DFT results

Formula	Symmetry	System	Theory	Remark	Formation energy [eV]
Mg6In2Ga	P-62m	neutral Mg vacancy (13-fold site), 27-atom cell, from the pure elements	PBEsol	doubtful	0.8